Computed values

r2SCAN ΔSCF on r2SCAN+rVV10 geometries gives a surface Ga atom (bonded to 4 O, and to Cl of the adsorbate; 0.3 Å below the adsorbate-free surface's top heavy atom) beside reacted ZrCl4 (split into Cl3Zr (on Ga and O) and Cl (on Ga)) on bare β-Ga2O3(010) (coverage 0.73 per nm²) (remark: its lab check passed, but had no case like this; the surface is metastable, as it has a lower form; other products may be lower) a gallium 2p3/2 core-electron binding energy shift (ΔCEBE) from the same level in the substrate of 0.13 eV, a Ga 2p3/2 initial-state shift vs. the substrate line of 0.19 eV and a final-state relaxation term in BE(Ga 2p3/2) − BE(substrate Ga 2p3/2) of -0.06 eV. HSE06-D3(BJ) on r2SCAN+rVV10 geometries gives an antiparallel bilayer of MgCl2 on PtSe2 in AbC CbA stacking (sites lettered from the bottom, anions in capitals, strained to a common lattice) (remark: not checked against measurements) a Δφ (electrostatic potential in vacuum, above minus below) of 75.7 mV. PBE0-D3(BJ)/SMD//B3LYP-D4 predicts that the aqueous cleavage of the Mo-O bond of MoO2(OH)-OMoO2OH (a cluster model of MoO3) by H2SO4 (3 further explicit waters, etchant at 1 mol/L, its parts already together, a path on which the metal first binds the new group) (remark: this method missed its lab check; includes the metal's uptake of water; the metal may hold too few waters; forms with a further bridge, which can be much lower, were left out) has a ΔGRC relative to isolated reactants (T = 25 °C) of 4.7 kJ mol⁻¹, a Gibbs free energy at 25 °C of intermediate Int1 (after the metal binds a new ligand other than water, before bond cleavage) referenced to the infinitely separated reactants of 15.4 kJ mol⁻¹, a Gibbs energy ΔG of transition state 2 (transfer of hydrogen) relative to the infinitely separated reactants at 25 °C of 39.9 kJ mol⁻¹, a second-intermediate free energy referenced to the free reactants (bond not yet broken, entering group other than water bonded to the metal, 25 °C) of 26.2 kJ mol⁻¹ and a TS3 free energy vs. free reactants (Mo-O bond rupture, 25 °C) of 53.6 kJ mol⁻¹. HSE06 on r2SCAN+rVV10 geometries gives GaN, layered hexagonal, buckling suppressed by constraint, cation-site dopants Be (8.33%) and Ge (8.33%) (fully relaxed, single Ga40Be4Ge4N48 SQS) (remark: not checked against measurements) an E − Ewz of 451.5 meV per formula unit. HSE06 gives a Si interstitial defect (Si_i) in Al3As4In (#215) (ordered alloy) (remark: a charge may not be stable; a lower state may be missing; this method missed its lab check) a (0/2-) CTL above the VBM of 1.92 eV and a (0/2-) CTL below the CBM of 0.23 eV. PBEsol on HSE06 geometries predicts that substitutional Ca on the Al site next to substitutional C on the O site (Ca_Al–C_O) in sapphire (Al2O3) (charge 0, spin 1/2, about C1 symmetry, nucleus: O with 4 Al at 1.85 to 1.96 Å, 2.58 Å from the atom with the most spin) (remark: this charge is never the stable one) has a ¹⁷O isotropic hyperfine coupling constant of -21.9 MHz, a ¹⁷O anisotropic HFCC A_aniso (A∥ = A_iso + 2A_aniso) of -7.71 MHz, an electric quadrupole interaction constant eQV_zz/h of O-17 of 2.37 MHz and a net spin within the atom's Voronoi cell of 0.049 electrons. HISS predicts that substitutional Pt on the Zr site (Pt_Zr) in monoclinic O2Zr (#14) (spin state with total moment 1 μB for defect charge -1 and 0 μB for defect charge -2, metastable form of the defect at charge -1) (remark: one charge is never the lowest (negative U); this method missed its lab check) has a (-/2-) CTL above the VBM of 2.87 eV and a (-/2-) CTL below the CBM of 3.27 eV. r2SCAN+rVV10 on rev-vdW-DF2 geometries gives an ordered monolayer of the sulfonic acid C18H38O3S (R-SO3H → RSO3* + H*, R = octadecyl, H* on a surface anion) on clean rutile GeO2(110) (coverage 2.8 molecules nm⁻², 1 per surface cell) (remark: not checked against measurements; sensitive to the slab's thickness) a ΔE_rxn per molecule (vs uncoated surface + gas, negative if favourable) of -4.10 eV. BEEF-vdW on rev-vdW-DF2 geometries gives an ordered monolayer of the thiol C6HF5S (R-SH → RS* + H*, R = pentafluorophenyl, H* on a surface anion) on pristine GaN(10-10) (coverage 2.43 molecules nm⁻², 2 per surface cell) (remark: this kind of calculation missed its lab check; such changes were mostly too negative) a work function shift relative to the uncoated surface, from the vacuum potential step in the absence of band bending of 0.50 eV. r2SCAN predicts that a Zn atom (bonded to 4 O and 1 H; to 5 O without the defect; 1.86 Å from the defect) at an O vacancy holding one H (charge +1; as H on metal; the missing O was bonded to 2 Ga and 1 Zn; nearest metals Ga at 1.7 Å, Zn at 2.1 Å, Ga at 2.8 Å, Zn at 2.9 Å and In at 3.4 Å) in amorphous In-Ga-Zn oxide (In:Ga:Zn = 2:1:2) (remark: not checked against measurements; a learned potential made the glass; includes a lasting rearrangement of the glass; without the cell's charged background, about 0.2 eV higher per unit of positive charge; with the core hole its sign may differ) has a Zn 1s BE shift (initial state only) vs. mean Zn BE of the defect-free film of 0.40 eV and an initial-state contribution to the Zn 1s binding energy shift, referenced to the same atom with no defect present of 0.59 eV. HSE06 gives substitutional Os on the Ti site (Os_Ti) in tetragonal O3SrTi (spin state with total moment 1 μB for defect charge +3 and 2 μB for defect charge +2) (remark: depends on the cell's size; may include a distortion of the host itself) a (3+/2+) CTL above the VBM of 1.06 eV and a (3+/2+) CTL below the CBM of 2.29 eV. HSE06 on r2SCAN geometries gives an O atom (bonded to 3 In and 1 Zn; 2.45 Å from the defect) at an O vacancy holding one H (charge -1; as H on metal; the missing O was bonded to 1 In, 1 Ga and 2 Zn; nearest metals Ga at 1.8 Å, Zn at 1.8 Å, In at 2.4 Å, Zn at 2.4 Å and Ga at 2.6 Å) in amorphous oxide with a metal composition of In:Ga:Zn = 3:2:1 (remark: such values missed their lab check; a learned potential made the glass; it may ionize in a larger cell; metals trap two of the electrons, and in HSE06 such forms are almost never as stable as charge +1) a ¹⁷O QCC (C_Q) of -2.90 MHz. r2SCAN+rVV10 predicts that TaCl5 adsorbed on bare AlN(10-10) (coverage 1.08 per nm², intact) (remark: partly dissociated, with a bond stretched by over 18%; at best metastable, as a reacted form is lower in r2SCAN+rVV10) has a Q_Bader(adsorbate), net of -0.92 e and an E_vac(after adsorption) − E_vac(before adsorption) of 0.98 eV. r2SCAN predicts that an F-decorated regular Ge-Ge bond near the GeO2/Ge(001) interface (1.1 Å on the germanium side of interface no. 1) (remark: one site in one model; not checked against measurements) has a fluorine binding energy at εF = ε_VBM(Ge), taking interstitial F at a depth of 7.5 Å in Ge as the reference (positive when binding is favourable) of 0.74 eV, a BE vs. interstitial F at depth 7.5 Å in Ge (EF at Ge midgap, positive = bound) of 0.58 eV and a binding energy EB in the n-type limit (EF at the Ge CBM, reference: F interstitial 7.5 Å into the Ge, positive means bound) of 0.58 eV. r2SCAN ΔSCF gives a missing W atom next to substitutional Ta on the W site (v_W–Ta_W) in tungstenite (S2W) (#194) (2H polytype, at the measured lattice, charge -1, atom: S with 1 W at 2.37 Å and 1 Ta at 2.40 Å, 2.4 Å from the defect) (remark: such values missed their lab check, which had only other elements) a S 2p BE shift vs. pristine crystal of -1.84 eV, a S 2p initial-state CLS vs. defect-free bulk of -1.49 eV and a final-state contribution to the S 2p core-level shift relative to the perfect crystal of -0.35 eV. HSE06 on r2SCAN geometries predicts that a Ga atom (with a share of the trapped electrons; neighbours O at 1.90, 1.97, 1.97 and 2.00 Å; nearest metal Ga at 2.91 Å; 1.83 Å from the defect) at an O vacancy (charge 0; the missing O was bonded to 1 In and 2 Ga; nearest metals In at 1.6 Å, Ga at 1.8 Å, Ga at 2.1 Å, In at 2.9 Å and In at 3.6 Å) in amorphous oxide with a metal composition of In:Ga:Zn = 2:3:1 (remark: such values missed their lab check; a learned potential made the glass) has a quadrupole interaction constant C_Q of the ⁷¹Ga nucleus of 23.3 MHz and a η (EFG) of 0.11. r2SCAN with semicore states gives a Zn atom (bonded to 4 O at 1.92 to 2.04 Å) in amorphous In-Zn mixed oxide with a molar In-to-Zn ratio of 1:1 (sample 7, generated by quenching, no defect introduced) (remark: such values missed their lab check; a learned potential made the glass) a QCC C_Q for Zn-67 of 18.6 MHz. r2SCAN+rVV10 predicts that Y/Ta co-substituted Pca2₁ HfO2 (Y on 6.25% of cation sites, Ta on 6.25% of cation sites) ((001) film, -2% biaxial strain, one Hf28Y2Ta2O64 SQS, lowest-barrier unconstrained switching path found, 32 f.u.) (remark: not checked against measurements; the path passes a structure below both polar states) has a switching barrier Eb of 33.8 meV per formula unit. HSE06 predicts that H interstitial in the interfacial region of Al2O3 on In-terminated (001) InP (1.7 Å into the InP from interface 2, the lower cation-terminated (001) face of InP against Al2O3, bonded to 1 P at charge +1, bonded to 1 P at charge -1) (remark: one site in one model; one charge is only metastable; this method missed its lab check) has an Et − Ev (+1/0), InP of 1.52 eV, a (+1/0) charge transition level below the CBM of InP of -0.20 eV, a (+1/0) charge transition level above the a-Al2O3 VBM of 2.81 eV and a CTL (+1/0) depth below the a-Al2O3 CBM of 2.62 eV. PBEsol predicts that the band of the bend of OH bonded to three Hf (the higher in wavenumber of 2 such; one mode per cell) at the reacting site after the step N-H* + HfCl4 → N-HfCl3* + HCl on amine-functionalized monoclinic HfO2(001) (3.8 bridging NH2 per nm², 3.8 bridging OH per nm²) (lateral cell size 1.1 nm²) (remark: not checked against measurements; the product may have lower forms; rough, from few k-points) has an IR band intensity per simulation cell (sum over both field directions parallel to the surface) of 400 km/mol. B3LYP-D4/C-PCM with 12 explicit outer waters predicts that aqueous [Cr(H3SiO4)(OH)(H2O)4]⁺ (octahedral, quartet, ligand bound by 1 O, protonated at O ×3; ligand, in any protonation state: silicate) has an average distance between Cr and the ligand's coordinating O of 1.939 Å, an average Cr–OH bond length of 1.939 Å, an average chromium–water bond length of 2.036 Å, a number of H-bonds donated to outer-shell waters of 9 and a number of HOH···solute hydrogen bonds from the outer waters of 3. r2SCAN on r2SCAN+rVV10 geometries predicts that a freestanding (101)-oriented tetragonal HfO2 (P42/nmc) thin film with a thickness of 6 cation layers (indexed on a 3.6 × 3.6 × 5.2 Å cell, with 2 H2O taken up on each face, doped with 1 La for Hf and 1 interstitial H per 45 Å² cell, dopants in the outermost cation layer at the face with the lower vacuum level before doping) (remark: the same calculation in r2SCAN+rVV10 missed its lab check; includes the doped film's leaving its phase) has a segregation energy relative to the film center (negative if favorable) of -1.838 eV per La. HSE06 gives a silicon dangling bond back-bonded to three oxygen atoms near the interface of SiO2 with Si(110) (4.3 Å into the amorphous SiO2 from interface 2, total charge 0, reaction: Si-H + H2O → Si-OH + H2) (remark: one path at one site in one model; may include a change elsewhere in the stack; the reactants have a lower arrangement; not checked against measurements) an E(initial) w.r.t. isolated passivated site (q = 0) + gas-phase H2O of 0.58 eV. r2SCAN predicts that an O atom (bonded to 2 Ga and 1 Zn; 2.80 Å from the defect) at an O vacancy (charge +2; the missing O was bonded to 2 Ga and 1 Zn; nearest metals Ga at 1.8 Å, Zn at 2.3 Å, Ga at 2.4 Å, Ga at 3.1 Å and Ga at 3.1 Å) in amorphous Ga-Zn mixed oxide with a molar Ga-to-Zn ratio of 2:1 (remark: such values missed their lab check; a learned potential made the glass) has a ¹⁷O QCC (C_Q) of 6.22 MHz and a η (EFG) of 0.52. r2SCAN on PBEsol geometries predicts that Ta-site Ag impurity at the mixed dislocation (b = 1/2⟨111⟩, character angle 71°) in Ta (#229) (Burgers vector b = 1/2⟨111⟩, ξ = ⟨111⟩, glide on (110), linear defect density of 1 per 8.5 Å) (remark: this method missed its lab check) has an Eb to the dislocation, positive if attractive of 0.22 eV. optB88-vdW//rev-vdW-DF2 predicts that the reaction Hf(CH3)2Cp2* + H* → Hf(CH3)2(Cp)* + CpH* on Si-terminated HfSi(210) (axes b < c < a) (remark: this method puts whole depositions too far uphill) has a reaction energy E_rxn, non-interacting separate adsorbates of -0.39 eV. HSE06 gives a missing O atom next to substitutional Hf on the La site (v_O–Hf_La) in hexagonal La2O3 (#164) (charge -3, spin 1, on the O site with 4 La at a mean 2.39 Å, about Cs symmetry, nucleus: O with 1 Hf at 2.04 Å and 3 La at 2.43 to 2.61 Å, 2.61 Å from the atom with the most spin) (remark: the ground state is unsure) a ¹⁷O A-tensor eigenvalue of smallest magnitude of 0.23 MHz, a ¹⁷O A-tensor eigenvalue of intermediate magnitude of -2.21 MHz, a ¹⁷O HFC principal value Aii (greatest in magnitude) of -6.86 MHz and a core contribution to the ¹⁷O Fermi contact term of 2.40 MHz. r2SCAN gives an In atom (neighbours O at 2.12, 2.14, 2.15, 2.16, 2.25 and 2.29 Å; nearest metal Ga at 3.17 Å; 4.9 Å from the defect) at an O vacancy holding one H (charge 0; as H on metal; the missing O was bonded to 2 In and 1 Zn; nearest metals In at 1.9 Å, In at 2.1 Å, Zn at 2.1 Å, Ga at 3.3 Å and Zn at 3.4 Å) in InGaZnO4 quenched into the amorphous state at 3 K ps⁻¹ (remark: not checked against measurements; a learned potential made the glass; it may ionize in a larger cell; this method's Ga and In couplings were 30 to 70% too small in two measured radicals; the isotropic part lacks core polarization; this form is never the stable one in HSE06) a ¹¹⁵In isotropic hyperfine coupling constant of 253 MHz, an A_min(¹¹⁵In) (hyperfine principal value of smallest magnitude) of 248 MHz, an intermediate-magnitude principal value of the ¹¹⁵In hyperfine tensor of 248 MHz and a principal ¹¹⁵In hyperfine coupling constant of greatest magnitude of 262 MHz. r2SCAN ΔSCF on r2SCAN+rVV10 geometries gives an F atom (in F2S; bonded to S; F-S 1.54 Å) of reacted SF6 (split into F2S (on N) and 4 × F (on Si)) on bare (0001) β-Si3N4 (adsorbed at an areal density of 0.67/nm²) (remark: its lab check passed, but had no case like this; the surface is metastable, as it has a lower form; other products may be lower) a F 1s binding energy (referenced to the vacuum level of the adsorbate-free surface, calibrated to one measured line) of 693.63 eV. LDA predicts that polar Pca2₁ Hf0.5Zr0.5O2 containing Be on 3.12% of cation sites together with compensating O-site vacancies on 1.56% of O sites ((001) film with εxx = εyy = 0% in the film plane, one Zr16Hf15BeO63 SQS supercell, homogeneous reversal via space group Pbcm, O atoms traversing the cation planes) (remark: not checked against measurements) has a switching barrier Eb of 144.0 meV per formula unit, an energy difference between the reversed and initial states at fixed dopant positions of 0.7 meV per formula unit and a ½ΔP on switching, c-axis component of 71.0 μC/cm². r2SCAN+rVV10//rev-vdW-DF2 predicts that the reaction (Cp)* → cyclo[CCHCHCHCH]* + H* on Si-terminated PtSi(011) (axes b < a < c) precovered with 15.8 Si per nm² (1.58 nm² cell) (remark: not checked against measurements; the surface itself rearranges; the layer rearranges into a higher form than its reference, and a lower one may exist; an adsorbed state may be short-lived; the layer rearranges into a lower form than its reference; the search may have missed a lower arrangement of the layer) has a reaction energy E_rxn, non-interacting separate adsorbates of -0.25 eV. r2SCAN+rVV10//rev-vdW-DF2 gives Me-amd adsorbed on Ru(10-15) precovered with 17.7 Si per nm² (1.35 nm² cell, Me-amd: N,N'-dimethylacetamidinate) (remark: the same calculation in rev-vdW-DF2 missed its lab check on clean surfaces; the surface itself rearranges; the layer rearranges into a lower form than its reference; the layer is metastable) a formation energy referenced to gas-phase CH4, NH3 and H2 of 2.45 eV and a coverage-induced change in adsorption energy from the clean surface (positive if weaker) of 0.22 eV.